Calculated properties

Formula, Case, Method, Remark, Result
breakdown of Ru(CO)4* into Ru(CO)3* and CO* on an Ru(0001) surface carrying a preadsorbed O layer of 7.9 atoms per nm², 1.02 nm² cell, harmonic transition-state theory on r2SCAN+rVV10//rev-vdW-DF2, the same calculation in rev-vdW-DF2 missed its lab check on clean surfaces' barriers, "log10 of the forward rate constant in s⁻¹ (200 °C) 10.5; log10 of the forward rate constant in s⁻¹ (300 °C) 10.9; log10 of the forward rate constant in s⁻¹ (400 °C) 11.2; log10 of the backward rate constant in s⁻¹ (300 °C, per site at unit coverages) 9.3; log10 of the reaction probability per collision from the gas (300 °C, if the layer doesn't block it) 0.0"
C15 LaRh2, r2SCAN structure, r2SCAN + Boltzmann transport with a constant mean free path, this method missed its lab check, apparent carrier density from the size of the mean Hall coefficient at 295 K 2.63 ×10²² cm⁻³; Hall mobility at 295 K per nm of mean free path 1.33 cm²/(V s)